{"formula": "rhombohedral ScNbCo₂Sb₂", "sg": "R3m", "case": "(11-20) surface plane, 4.2 Å film", "xc": "PET-OMat-S (machine-learned potential)", "surface energy [J/m2]": 1.48}
{"formula": "hexagonal YSeH", "sg": "P-6m2", "case": "(11-20) surface plane, 7.6 Å film", "xc": "PBEsol", "surface energy [J/m2]": 1.18}
{"formula": "Pd", "case": "(111) surface plane, 4.5 Å film", "measured": "Pd (fcc, Fm-3m): mean surface energy = 2.1 J/m²", "xc": "PBEsol", "surface energy [J/m2]": 1.66}
{"formula": "monoclinic CuInSeS", "sg": "Cc", "case": "(010) surface plane, 4.0 Å film", "xc": "PBEsol", "surface energy [J/m2]": 0.38}
{"formula": "tetragonal AlSb", "sg": "I-4m2", "case": "(100) surface plane, 21.7 Å film", "xc": "PBE", "remark": "doubtful: it includes the strain energy of another functional's geometry", "surface energy [J/m2]": 0.38}
{"formula": "orthorhombic PtNiGe₂", "sg": "Pmc2₁", "case": "(010) surface plane, 17.9 Å film", "xc": "PBE", "remark": "doubtful: it includes the strain energy of another functional's geometry", "surface energy [J/m2]": 1.56}
{"formula": "trigonal InAuNiSn", "sg": "P3m1", "case": "(11-20) surface plane, 4.1 Å film", "xc": "PET-OMat-S (machine-learned potential)", "surface energy [J/m2]": 0.74}
{"formula": "tetragonal ordered InSb₀.₅As₀.₅", "sg": "P-4m2", "case": "(100) surface plane, 6.8 Å film", "xc": "optB88-vdW", "remark": "doubtful: it includes the strain energy of another functional's geometry", "surface energy [J/m2]": 0.55}
{"formula": "rhombohedral ordered AlP₀.₅As₀.₅", "sg": "R3m", "case": "(11-20) surface plane, 9.9 Å film", "xc": "revPBE", "remark": "doubtful: it includes the strain energy of another functional's geometry", "surface energy [J/m2]": 0.69}
{"formula": "hexagonal Sn₂CGe", "sg": "P6₃mc", "case": "(10-10) surface plane, 6.8 Å film", "xc": "PBE", "remark": "doubtful: it includes the strain energy of another functional's geometry", "surface energy [J/m2]": 0.54}
{"formula": "rutile MoO₂", "case": "(100) surface plane, 11.7 Å film", "xc": "PBEsol", "remark": "doubtful: it includes the strain energy of another functional's geometry", "surface energy [J/m2]": 1.39}
{"formula": "rock-salt CsCl", "sg": "Fm-3m", "case": "(110) surface plane, 12.2 Å film", "xc": "MS2", "remark": "doubtful: it includes the strain energy of another functional's geometry", "surface energy [J/m2]": 0.20}
{"formula": "Ag", "case": "(111) surface plane, 18.7 Å film", "measured": "Ag (Fm-3m): mean surface energy = 1.14 J/m² (crystal-vapor)", "xc": "PBE+D3", "remark": "doubtful: it includes the strain energy of another functional's geometry", "surface energy [J/m2]": 1.37}
{"formula": "rhombohedral AlCu", "sg": "R-3m", "case": "(10-10) surface plane, 4.8 Å film", "xc": "PBEsol", "surface energy [J/m2]": 1.21}
{"formula": "monoclinic ordered Hf₀.₅Ti₀.₅O₂", "sg": "P2/c", "case": "(001) surface plane, 7.7 Å film", "xc": "MACE-MPA-0 (machine-learned potential)", "surface energy [J/m2]": 1.06}
{"formula": "rock-salt SnSe", "sg": "Fm-3m", "case": "(110) surface plane, 6.3 Å film", "xc": "CHGNet 0.3.0 (machine-learned potential)", "surface energy [J/m2]": 0.16}
{"formula": "orthorhombic Ag₂Se", "sg": "Cmcm", "case": "(100) surface plane, 9.0 Å film", "xc": "RPBE", "remark": "doubtful: it includes the strain energy of another functional's geometry", "surface energy [J/m2]": 0.08}
{"formula": "cubic Mn3Ga", "sg": "Fm-3m", "case": "(110) surface, 6.0 Å film", "xc": "PET-OMat-S (machine-learned potential)", "remark": "not the ground state", "surface energy [J/m2]": 1.74}
{"formula": "orthorhombic ordered Sn₀.₅Si₀.₅O₂", "sg": "C222₁", "case": "(110) surface plane, 15.4 Å film", "xc": "PBEsol", "surface energy [J/m2]": 0.50}
{"formula": "orthorhombic Al₃PN₂", "sg": "Cmc2₁", "case": "(110) surface plane, 15.1 Å film", "xc": "rSCAN", "remark": "doubtful: it includes the strain energy of another functional's geometry", "surface energy [J/m2]": 1.38}
{"formula": "tetragonal ZrBrCl", "sg": "P4/nmm", "case": "(100) surface plane, 9.3 Å film", "xc": "PBE", "surface energy [J/m2]": -0.29}
{"formula": "orthorhombic Ga₄AlAs₄Sb", "sg": "Imm2", "case": "(100) surface plane, 8.3 Å film", "xc": "PBE", "surface energy [J/m2]": 0.54}
{"formula": "orthorhombic Sr₂CuO₃", "sg": "Immm", "case": "(010) surface plane, 4.0 Å film", "xc": "PBEsol", "surface energy [J/m2]": 1.20}
{"formula": "ZrTi3", "sg": "P63/mmc", "case": "(0001) surface, 4.7 Å film", "xc": "EAM (force field)", "surface energy [J/m2]": 1.38}
{"formula": "WC-type CrC", "case": "(11-20) surface plane, 6.7 Å film", "xc": "PBEsol", "remark": "doubtful", "surface energy [J/m2]": 3.92}
{"formula": "tetragonal Li₄PH", "sg": "I4₁/a", "case": "(001) surface plane, 15.1 Å film", "xc": "MS2", "remark": "doubtful: it includes the strain energy of another functional's geometry", "surface energy [J/m2]": 0.73}
{"formula": "orthorhombic Ge₂N₂O", "sg": "Cmc2₁", "case": "(110) surface plane, 19.7 Å film", "xc": "r2SCAN", "surface energy [J/m2]": 1.51}
{"formula": "tetragonal LaNiSi", "sg": "I4₁md", "case": "(110) surface plane, 5.9 Å film", "xc": "PW91", "remark": "doubtful: it includes the strain energy of another functional's geometry", "surface energy [J/m2]": 1.30}
{"formula": "tetragonal Zr₂CN", "sg": "P4/mmm", "case": "(110) surface plane, 9.3 Å film", "xc": "PBE", "surface energy [J/m2]": 1.38}
{"formula": "tetragonal YRh₂Ge₂", "sg": "I4/mmm", "case": "(100) surface plane, 4.1 Å film", "xc": "PET-OMat-S (machine-learned potential)", "surface energy [J/m2]": 1.40}
{"formula": "monoclinic CoNiSi₂", "sg": "P2₁", "case": "(001) surface plane, 4.4 Å film", "xc": "SevenNet-0 (machine-learned potential)", "surface energy [J/m2]": 1.04}
{"formula": "rhombohedral CoPtSi₄", "sg": "R-3m", "case": "(11-20) surface plane, 3.9 Å film", "xc": "PBE", "surface energy [J/m2]": 1.33}